Simulation summary

r2SCAN meta-GGA predicts that RhReNb6 (Pm-3) has a density of 10.24 g/cm³, an energy above the convex hull of competing phases of 22 meV atom⁻¹, a cohesive energy per atom of 6.70 eV per atom and a density of states at the Fermi level of 0.84 per eV per atom. r2SCAN meta-GGA gives SnLa3 (Pm-3m) a density of 6.91 g/cm³, an energy above the convex hull of competing phases of -2 meV atom⁻¹, a cohesive energy per atom of 4.32 eV per atom and a density of states at the Fermi level of 1.24 per eV per atom. GGA-PBEsol predicts that A15 SnZr3 has a density of 7.56 g/cm³ and a density of states at the Fermi level of 1.54 per eV per atom. GGA-PBE predicts that Y3CaSi (Pm-3m) has a density of 3.25 g/cm³, an energy above the convex hull of competing phases of 270 meV atom⁻¹, a cohesive energy per atom of 3.92 eV per atom and a density of states at the Fermi level of 1.91 per eV per atom. r2SCAN meta-GGA predicts that Li2CsCl3 (Imm2) has a density of 2.75 g/cm³, an energy above the convex hull of competing phases of 6 meV atom⁻¹ and a cohesive energy per atom of 3.43 eV per atom. r2SCAN meta-GGA predicts that Fe6CN2 (C2/m) has a density of 6.93 g/cm³, an energy above the convex hull of competing phases of 134 meV atom⁻¹, a cohesive energy per atom of 4.96 eV per atom and a density of states at the Fermi level of 0.53 per eV per atom. GGA-PBEsol predicts that KI5O13 (C2) has a density of 4.80 g/cm³. r2SCAN meta-GGA predicts that Hf3YS6 (C2/m) has a density of 6.30 g/cm³, an energy above the convex hull of competing phases of 7 meV atom⁻¹, a cohesive energy per atom of 6.02 eV per atom and a density of states at the Fermi level of 0.41 per eV per atom. r2SCAN meta-GGA gives Ni2LaAs2 (P4/nmm) a density of 7.92 g/cm³, a cohesive energy per atom of 4.72 eV per atom and a density of states at the Fermi level of 0.38 per eV per atom. r2SCAN+rVV10 predicts that TlTaO3 (Pm-3m) has a density of 10.97 g/cm³, an energy above the convex hull of competing phases of 75 meV atom⁻¹ and a cohesive energy per atom of 6.29 eV per atom. r2SCAN meta-GGA gives ScBr2O6Cl (C2) a density of 3.10 g/cm³ and a cohesive energy per atom of 3.17 eV per atom. r2SCAN meta-GGA gives NbAsSe (Immm) a density of 7.17 g/cm³, an energy above the convex hull of competing phases of 99 meV atom⁻¹, a cohesive energy per atom of 4.65 eV per atom and a density of states at the Fermi level of 0.51 per eV per atom.